Computed values

(101)-oriented Cd₂GeSe₄ surface (#121), t_film = 10.5 Å by HSE06 → E_surf 0.23 J m-2
(110)-oriented C54 titanium digermanide surface, t_film = 4.3 Å by HSE06 → calculated electronic band gap 0.00 eV; vs measured: bulk TiGe2 (Fddd): band gap = 0 eV (metallic, no gap)
CsHSe, film with its surfaces parallel to the (100) planes, slab thickness of about 10 Å, indexed in the ordered cell, Cs atoms nearest the surface replaced with Na by PBEsol → thickness d from the bottommost to the topmost atom 6.218 Å, shortest interatomic distance between a substituted site and the remainder of the film 2.823 Å
Hf₂Pt₉Ga (#123), neutral antisite Ga on the Pt sublattice (site 2 of 4), supercell of 24 atoms by HSE06 → electronic density of states near the Fermi level (within about 0.4 eV) 0.193 states/eV per atom
Ag2Ga2SSe3 (C2), (100) surface, 16.3 Å film by SevenNet-l3i5 (machine-learned potential) → E_surf 0.48 J m-2
InAlGa3BP6 (Cm) by MACE-MPA-0 (machine-learned potential) → atomic volume 20.3 Å³/atom
Mg₂Zn₄SeS₄Te (#8) by r2SCAN → E_f -1.06 eV per atom
(001)-oriented ordered Sn₀.₂₅Ge₀.₇₅ surface (#63), 6.3 Å film with H-terminated surfaces by PBEsol → valence band maximum below the vacuum level 4.56 eV
SrAu₄Sb (#216), neutral B in an interstitial position, 24-atom host supercell, chemical potentials taken from the elemental phases by MS1 (remark: doubtful: it includes the strain energy of another functional's geometry) → energy of formation 1.08 eV
ordered Hf₀.₆Zr₀.₄S₁.₈Se₀.₂ (#156), neutral S vacancy defect (site 8 of 9), 45-atom host supercell, chemical potentials taken from the elemental phases by rVV10 → energy of formation 4.16 eV
V₄MoRh₅ (#123) by AM05 (remark: doubtful: it includes the strain energy of another functional's geometry) → E_f -0.33 eV per atom
(100)-oriented In₂Te surface (#12), t_film = 12.9 Å by HSE06 → electronic density of states near the Fermi level (within about 0.2 eV) 0.256 states/eV per atom